Calculated properties

A neutral Te-on-Ag antisite in Ag2HgSnTe4 (I-42m) (32-atom cell, from the pure elements) was studied in r²SCAN+D3(BJ)-ATM+SOC (remark: doubtful: it includes the strain energy of another functional's geometry), where its formation energy E$_f$ equals 1.2 eV. A neutral vacancy on the C sublattice (V$_{C}$) (next to 1 Cr and 5 Nb) in C$_2$CrNb$_2$W (P4mm) (24-site supercell, all Δμ = 0 relative to the elemental phases) was studied in PBEsol, where its formation energy E$_f$ equals 1.3 eV. A neutral Sn-on-Pd antisite in PdCuSn4 (Fmmm) (24-atom cell, from the pure elements) was studied in BEEF-vdW (remark: doubtful: it includes the strain energy of another functional's geometry), where its formation energy E$_f$ equals 2.7 eV. A neutral H interstitial defect (H$_{i}$) in Sr$_5$Tl$_3$ (Fmmm) (in the strontium-rich limit, using a cell of 32 atoms) was studied in r²SCAN+SOC (remark: doubtful: it includes the strain energy of another functional's geometry), where its formation energy E$_f$ equals -0.8 eV. A neutral vacancy on the Nb sublattice (V$_{Nb}$) (site 2 of 5) in Nb$_5$P$_8$Ta$_3$ (Cm) (32-site supercell, all Δμ = 0 relative to the elemental phases) was studied in MACE-MPA-0 (machine-learned potential), where its formation energy E$_f$ equals 3.1 eV. Within r2SCAN, a neutral Sr vacancy (site 1 of 2) in Sr5Cu2O8 (I4/mmm) (45-atom cell, from the pure elements) is found to have a formation energy E$_f$ of 6.9 eV. Within r²SCAN+SOC, a neutral vacancy on the Mg sublattice (V$_{Mg}$) (site 2 of 3) in Ge$_3$Mg$_4$SnSr$_2$ (P$\bar{4}$m2) (30-site supercell, all Δμ = 0 relative to the elemental phases) is found to have a formation energy E$_f$ of 2.3 eV. Within PBEsol, a neutral B interstitial in NaBa2Ta3O9 (P-3m1) (30-atom cell, from the pure elements) is found to have a formation energy E$_f$ of 4.0 eV. A neutral N interstitial defect (N$_{i}$) in Al$_6$Ga$_2$Ru (P31m) (27-site supercell, all Δμ = 0 relative to the elemental phases) was studied in HSE06 (remark: doubtful: it includes the strain energy of another functional's geometry), where its formation energy E$_f$ equals -0.3 eV. Within r2SCAN, a neutral Sc-on-Ir antisite in L12 ScIr3 (Pm-3m) (32-atom cell, Sc-rich) is found to have a formation energy E$_f$ of -1.0 eV. Within PBEsol, a neutral Cu vacancy (site 5 of 5) in LaCu10In (Pmmm) (24-atom cell, from the pure elements) is found to have a formation energy E$_f$ of 1.1 eV. A neutral Ar interstitial in CsTiO6I (P312) (27-atom cell, from the pure elements) was studied in r2SCAN, where its formation energy E$_f$ equals 0.7 eV. Within HSE06, a neutral Te-on-As antisite in CuIn2AsTe2 (I-4m2) (30-atom cell, from the pure elements) (remark: doubtful: it includes the strain energy of another functional's geometry) is found to have a formation energy E$_f$ of 0.9 eV. A neutral vacancy on the H sublattice (V$_{H}$) in AcHLiSb (P3m1) (32-site supercell, all Δμ = 0 relative to the elemental phases) was studied in MACE-MPA-0 (machine-learned potential), where its formation energy E$_f$ equals 0.8 eV. A neutral vacancy on the In sublattice (V$_{In}$) (site 2 of 2) in AsIn$_2$N (Pmc2$_1$) (32-site supercell, all Δμ = 0 relative to the elemental phases) was studied in WC (remark: doubtful: it includes the strain energy of another functional's geometry), where its formation energy E$_f$ equals 3.0 eV. Within r²SCAN+D3(BJ)-ATM, a neutral Pd-on-Te antisite defect (Pd$_{Te}$) in Cs$_2$PdSeTe (Imm2) (35-site supercell, all Δμ = 0 relative to the elemental phases) is found to have a formation energy E$_f$ of 2.6 eV. A neutral vacancy on the Ba sublattice (V$_{Ba}$) in Ba$_3$La$_3$MgSe$_8$ (R$\bar{3}$m) (30-site supercell, all Δμ = 0 relative to the elemental phases) was studied in PBEsol, where its formation energy E$_f$ equals 2.9 eV. A neutral Al-on-In antisite defect (Al$_{In}$) (site 2 of 6) in AlIn$_3$NP$_3$ (Cm) (48-site supercell, all Δμ = 0 relative to the elemental phases) was studied in PBEsol, where its formation energy E$_f$ equals -1.0 eV. Within MS-B86bl, a neutral C vacancy (site 2 of 3) in Ta4V2C3 (P3m1) (36-atom cell, from the pure elements) (remark: doubtful: it includes the strain energy of another functional's geometry) is found to have a formation energy E$_f$ of 3.0 eV. Within PBEsol, a neutral Sc-on-La antisite defect (Sc$_{La}$) in LaMg$_6$Sc (P4/mmm) (32-site supercell, all Δμ = 0 relative to the elemental phases) is found to have a formation energy E$_f$ of 0.4 eV. A neutral Au-on-Ni antisite defect (Au$_{Ni}$) (site 1 of 2) in AuCuNi$_2$ (I$\bar{4}$m2) (32-site supercell, all Δμ = 0 relative to the elemental phases) was studied in SevenNet-0 (machine-learned potential), where its formation energy E$_f$ equals 0.3 eV. Within HSE06, a neutral vacancy on the B sublattice (V$_{B}$) in BGaO$_4$Pb (Pnma) (28-site supercell, all Δμ = 0 relative to the elemental phases) (remark: doubtful: it includes the strain energy of another functional's geometry) is found to have a formation energy E$_f$ of 10.8 eV. A neutral vacancy on the F sublattice (V$_{F}$) in F$_6$GaLiTl$_2$ (P$\bar{3}$m1) (30-site supercell, all Δμ = 0 relative to the elemental phases) was studied in PBEsol, where its formation energy E$_f$ equals 5.1 eV. A neutral vacancy on the N sublattice (V$_{N}$) (next to 3 Cr and 3 Ti) in CCrN$_4$Ti$_4$ (R$\bar{3}$m) (40-site supercell, all Δμ = 0 relative to the elemental phases) was studied in r²SCAN+rVV10, where its formation energy E$_f$ equals 2.8 eV. Within HSE06, a neutral Y interstitial (Y$_{i}$) in Ba$_3$Nb$_2$O$_9$Y (P$\bar{3}$m1) (30-site supercell, all Δμ = 0 relative to the elemental phases) (remark: doubtful: it includes the strain energy of another functional's geometry) is found to have a formation energy E$_f$ of 5.7 eV. Within LDA, a neutral Al-on-Sr antisite defect (Al$_{Sr}$) in Al$_4$NiPt$_3$Sr$_2$ (P$\bar{4}$m2) (30-site supercell, all Δμ = 0 relative to the elemental phases) (remark: doubtful: it includes the strain energy of another functional's geometry) is found to have a formation energy E$_f$ of 2.6 eV. A neutral S-on-Na antisite defect (S$_{Na}$) in Na$_2$NbS$_4$V (P$\bar{6}$m2) (32-site supercell, all Δμ = 0 relative to the elemental phases) was studied in PBEsol, where its formation energy E$_f$ equals 1.9 eV. Within HSE06, a neutral vacancy on the Te sublattice (V$_{Te}$) (site 7 of 9) in a sheet of Hf$_4$STe$_9$Zr (30-site supercell, all Δμ = 0 relative to the elemental phases) (remark: doubtful: it includes the strain energy of another functional's geometry) is found to have a formation energy E$_f$ of 2.8 eV. Within SevenNet-l3i5 (machine-learned potential), a neutral Pd-on-In antisite (site 2 of 2) in Mg12PdIn3 (P4/mmm) (32-atom cell, from the pure elements) is found to have a formation energy E$_f$ of -0.7 eV. Within PBEsol, a neutral Sb-on-Ir antisite defect (Sb$_{Ir}$) in IrLaOSb (P4/nmm) (32-site supercell, all Δμ = 0 relative to the elemental phases) is found to have a formation energy E$_f$ of 1.9 eV. A neutral vacancy on the Ge sublattice (V$_{Ge}$) (site 2 of 3) in GeSi (C2) (in the germanium-rich limit, using a cell of 30 atoms) was studied in PET-OMat-S (machine-learned potential), where its formation energy E$_f$ equals 2.9 eV. A neutral vacancy on the Mg sublattice (V$_{Mg}$) in Ga$_3$Mg (I4/mmm) (in the magnesium-rich limit, using a cell of 36 atoms) was studied in r2SCAN, where its formation energy E$_f$ equals 0.6 eV.